GGA-PBEsol predicts that monoclinic La2TaSbO8 (C2) has a formation energy from the elements of -2.8 eV atom⁻¹.

As measured, Cd3(AsO4)2 (phase not stated) has a formation enthalpy of -1934.3 kJ/mol, or -1.5421 eV/atom (298.15 K). r²SCAN gives triclinic Cd3(AsO4)2 (P-1) a formation energy from the elements of -1.4 eV atom⁻¹.

r²SCAN predicts that Mn4As3 (I-4m2) has a formation energy from the elements of -0.4 eV atom⁻¹.

r²SCAN predicts that LaMo2Si2C (P4/mmm) has a formation energy from the elements of -0.5 eV atom⁻¹.

r²SCAN gives monoclinic thallium scandium fluoride (Tl3ScF6) (Cc) a formation energy from the elements of -2.9 eV atom⁻¹.

r2SCAN+U predicts that CuMnF6 (P-1) has a formation energy from the elements of -2.3 eV atom⁻¹.

Experiment gives Rb2O (Fm-3m) a formation enthalpy of -339 kJ/mol (298 K). rev-vdW-DF2 predicts that rhombohedral rubidium oxide (Rb2O) (R-3m) has a formation energy from the elements of -1.0 eV atom⁻¹.

GGA-PBE predicts that hexagonal CsSbF6 (P6_3mc) has a formation energy from the elements of -2.5 eV atom⁻¹.

r2SCAN+U predicts that Cs4Co3FeO8 (Cm) has a formation energy from the elements of -1.5 eV atom⁻¹.

HSE predicts that monoclinic lithium beryllium nitride (LiBeN) (P2_1/c) has a formation energy from the elements of -0.9 eV atom⁻¹.

HSEsol predicts that orthorhombic sodium silver arsenide (Na2AgAs) (Cmcm) has a formation energy from the elements of -0.4 eV atom⁻¹.

PBE+U predicts that triclinic sodium cobalt fluoride (Na5Co2F12) (P1) has a formation energy from the elements of -2.6 eV atom⁻¹.

r²SCAN predicts that ThAu2Si2 (I4/mmm) has a formation energy from the elements of -0.6 eV atom⁻¹.

r²SCAN gives monoclinic Pd4Pt3Cu4 intermetallic (C2/m) a formation energy from the elements of -0.1 eV atom⁻¹.

r²SCAN gives orthorhombic CaBe2Si2O7 (Pmn2_1) a formation energy from the elements of -3.1 eV atom⁻¹.

r²SCAN gives CaMgAl (Cmcm) a formation energy from the elements of -0.2 eV atom⁻¹.